Computed values

According to DFT-PBEsol, Mo₃FeAl₂ (#99) has a mean atomic volume of 14.2 Å^3/atom. According to DFT-r2SCAN, the (100) surface of SrCu2Sb2 (P4/nmm) (9.0 Å film) has a mean NN distance of 2.728 Å, a film thickness (nucleus to nucleus) of 7.306 Å and a minimum nearest-neighbour distance of 2.552 Å. According to DFT (LDA), the (010) surface of monoclinic Ga2S3 (Cc) (6.3 Å film) has a mean NN distance of 2.263 Å, a film thickness (nucleus to nucleus) of 6.654 Å and a minimum nearest-neighbour distance of 2.212 Å. According to DFT-PBEsol, the (11-20) surface of Nb4C3 (R-3m) (6.2 Å film) has a workfunction of 3.72 eV. According to DFT-PBEsol, Ga₃As₂Sb (#156) (remark: doubtful: it includes the strain energy of another functional's geometry) has a formation enthalpy of -0.21 eV per atom. At the DFT-PBEsol level, NbW₂Si₆ (#69) shows a DOS within ~0.2 eV of EF of 0.273 states/eV per atom. At the DFT-PBE level, CoNiSi₂ (#26) shows a mean atomic volume of 12.0 Å^3/atom. At the revPBE level, ordered Zn₀.₅Cd₀.₅O (#115) (remark: doubtful: the cell and its end members may not have kept one structure) shows a mixing enthalpy with respect to F4̄3m ZnO and F4̄3m CdO of 22.70 meV/atom. At the DFT-PBE level, tin on the silicon site in NiSiAs (#216) (site fraction 1/8) shows a DOS within ~0.4 eV of EF of 0.538 states/eV per atom. According to DFT (LDA), platinum on the nickel site in L10 NiCu (doped with 25% platinum) (remark: doubtful: the average over energy may be far from the value at the Fermi level itself, and can even change the other way) has a DOS within ~0.4 eV of EF of 1.047 states/eV per atom. At the DFT-PBEsol level, silver on the mercury site in Na₂HgSn (#216) (site fraction 1/8) shows a lattice parameter along the a axis of 7.175 Å, an average distance from the dopant site to its 8 nearest neighbors of 3.054 Å and a relative change in volume per atom of -1.186 %. According to DFT-PBE, bismuth on the selenium site (next to 2 Ta and 1 Zr) in a sheet of HfZrTaSe₆ (site fraction 1/18) has a DOS within ~0.4 eV of EF of 0.335 states/eV per atom. At the PBE+D3 level, a (112̄0)-oriented surface of ordered Mg₀.₅Zn₀.₅Se (#156) (film 8.3 angstroms in thickness) shows an IP of 6.05 eV. According to DFT-PBE, mercury on the cadmium site in LiCdPO₄ (#5) (biaxial ε∥ = +1.6% on (110), doping level 1/5) has a calculated widest gap in the density of states around EF of 2.635 eV and a calculated HOMO-LUMO energy gap ΔEHL of 2.635 eV. According to DFT-PBE, the (100) surface of ZrCuInBi (P4/nmm) (6.3 Å film) has a workfunction of 4.05 eV. According to mBJ, HfSSe (#164) has a calculated widest gap in the density of states around EF of 0.999 eV and a calculated HOMO-LUMO energy gap ΔEHL of 0.999 eV. According to DFT-r2SCAN, HfZrNb₄C₂N₄ (#12) has a ρ of 8.787 g cm⁻³, a mean NN distance of 2.202 Å, a lattice parameter along the a axis of 5.524 Å, a lattice constant b of 9.475 Å, a c lattice constant of 5.520 Å and a lattice angle β of the conventional cell of 109.3 °. At the DFT-r2SCAN level, a (112̄0)-oriented surface of Al₂NP (#156) (film 3.5 angstroms in thickness) shows an EA of 3.00 eV. At the PET-OMat-S (machine-learned potential) level, TiMoSi₂ (#187) shows a c44 of 145.7 GPa, a Poisson's ratio from the Hill-averaged bulk and shear moduli of 0.289, a vL (polycrystal) of 6.905 km/s, a polycrystalline shear wave velocity of 3.761 km/s and an elastic-constant Debye temperature TD of 506.4 K. At the MACE-MPA-0 (machine-learned potential) level, a (112̄0)-oriented surface of Ga₂CO (#156) (film 10.0 angstroms in thickness) shows a surface energy σ of 0.73 J/m². According to rev-vdW-DF2, a neutral vacancy on the germanium sublattice in Zn₃GeO₄ (#160) (32-atom supercell) has a mean outward displacement of first-shell atoms from the defect site of 0.213 Å and a maximum host-atom displacement Δr_max of 0.508 Å. According to DFT-r2SCAN, Mg₅Zn₂O₇ (#12) has a calculated widest gap in the density of states around EF of 3.741 eV and a calculated HOMO-LUMO energy gap ΔEHL of 3.741 eV. At the PET-OMat-S (machine-learned potential) level, CuAu-ordered GaSb₀.₅As₀.₅ shows a mean atomic volume of 26.9 Å^3/atom. At the DFT-PBE level, EuPbS₂ (#166) shows a lattice parameter along the a axis of 4.214 Å and a c lattice constant of 20.67 Å. According to DFT-PBEsol, a (100)-oriented surface of monoclinic cobalt monogermanide (#12) (film 17.1 angstroms in thickness) has a workfunction of 4.57 eV. At the DFT-PBE level, a (112̄0)-oriented surface of zinc silicon diphosphide (#160) (film 7.6 angstroms in thickness) shows an IP of 5.31 eV. According to DFT-PBE, a (010)-oriented surface of Ti₂CN (#12) (film 4.5 angstroms in thickness) has a DOS within ~0.2 eV of EF of 0.401 states/eV per atom. According to rev-vdW-DF2, a nanosheet of CuFeI₄ (#10) (2-layer-thick film) has a mean NN distance of 2.731 Å, a z_max − z_min of the atomic positions of 9.956 Å and an avg. interlayer spacing of 6.630 Å. At the DFT (LDA) level, aluminum on the tin site in a sheet of NbSnS₄ (doped with 16.7% aluminum) shows a workfunction of 5.94 eV. At the DFT (LDA) level, a (001)-oriented surface of ordered CoGe₀.₅Si₀.₅ (#4) (film 9.0 angstroms in thickness) shows a workfunction of 4.78 eV. At the DFT-PBE level, titanium on the calcium site (8-fold site) in Ca₂SrMgSi₂ (#14) (site fraction 1/8) shows a substitution energy E_sub of 1.37 eV. According to DFT-r2SCAN, a (111)-oriented surface of CaF2-type nickel disilicide (film 18.7 angstroms in thickness) has a workfunction of 4.63 eV. When NiSi2 (Fm-3m) is measured, the work function is 5.03 eV.